Simulation summary

At the r2SCAN meta-GGA level, RuZnSi₄ in I4/mcm shows a reflectivity (450 nm) of 51 %, a reflectivity (550 nm) of 57 %, a reflectivity (633 nm) of 56 % and a reflectivity (650 nm) of 55 %. At the r2SCAN meta-GGA level, Sr₂Zn₃Al₄Sn in P4̄m2 shows a reflectivity (450 nm) of 61 %, a reflectivity (550 nm) of 57 %, a reflectivity (633 nm) of 59 % and a reflectivity (650 nm) of 58 %. At the r2SCAN meta-GGA level, CaIn₅ in Cmmm shows a reflectivity (450 nm) of 81 %, a reflectivity (550 nm) of 81 %, a reflectivity (633 nm) of 82 % and a reflectivity (650 nm) of 82 %. At the r2SCAN+rVV10 level, Ba₂PdAuSb₂ in P6̄m2 shows a reflectivity (450 nm) of 34 %, a reflectivity (550 nm) of 39 %, a reflectivity (633 nm) of 45 % and a reflectivity (650 nm) of 43 %. At the r2SCAN meta-GGA level, SrMg₃Au₃ in P6₃/m shows a reflectivity (450 nm) of 66 %, a reflectivity (550 nm) of 76 %, a reflectivity (633 nm) of 75 % and a reflectivity (650 nm) of 74 %. According to r2SCAN meta-GGA, KAu₄In₂ in I4/mcm has a reflectivity (450 nm) of 54 %, a reflectivity (550 nm) of 59 %, a reflectivity (633 nm) of 51 % and a reflectivity (650 nm) of 51 %. At the r2SCAN meta-GGA level, GaAl in C2/m shows a reflectivity (450 nm) of 93 %, a reflectivity (550 nm) of 94 %, a reflectivity (633 nm) of 94 % and a reflectivity (650 nm) of 94 %. According to r2SCAN meta-GGA, CuV₂S₄ in Fd3̄m has a reflectivity (450 nm) of 38 %, a reflectivity (550 nm) of 33 %, a reflectivity (633 nm) of 31 % and a reflectivity (650 nm) of 30 %. At the r2SCAN meta-GGA level, SrIrGa₃Al in Pmma shows a reflectivity (450 nm) of 56 %, a reflectivity (550 nm) of 54 %, a reflectivity (633 nm) of 56 % and a reflectivity (650 nm) of 57 %. At the r2SCAN+rVV10 level, AgTeSe₂ in P4/mmm shows a reflectivity (450 nm) of 82 %, a reflectivity (550 nm) of 88 %, a reflectivity (633 nm) of 88 % and a reflectivity (650 nm) of 88 %. According to r2SCAN meta-GGA, Y₅MgAg₄ in P4/mmm has a reflectivity (450 nm) of 41 %, a reflectivity (550 nm) of 46 %, a reflectivity (633 nm) of 51 % and a reflectivity (650 nm) of 52 %. At the r2SCAN meta-GGA level, Co₂Pd in Fd3̄m shows a reflectivity (450 nm) of 59 %, a reflectivity (550 nm) of 59 %, a reflectivity (633 nm) of 58 % and a reflectivity (650 nm) of 57 %. According to r2SCAN meta-GGA, YPd₆Ga₄ in P6̄m2 has a reflectivity (450 nm) of 51 %, a reflectivity (550 nm) of 49 %, a reflectivity (633 nm) of 56 % and a reflectivity (650 nm) of 57 %. According to r2SCAN meta-GGA, BaCu₄Ga₂ in I4/mcm has a reflectivity (450 nm) of 47 %, a reflectivity (550 nm) of 46 %, a reflectivity (633 nm) of 53 % and a reflectivity (650 nm) of 56 %. According to r2SCAN meta-GGA, CuAu₅ in P4/mmm has a reflectivity (450 nm) of 47 %, a reflectivity (550 nm) of 58 %, a reflectivity (633 nm) of 77 % and a reflectivity (650 nm) of 81 %. At the r2SCAN meta-GGA level, BaCu4S4 in I4/m shows a reflectivity (450 nm) of 16 %, a reflectivity (550 nm) of 13 %, a reflectivity (633 nm) of 6 % and a reflectivity (650 nm) of 6 %.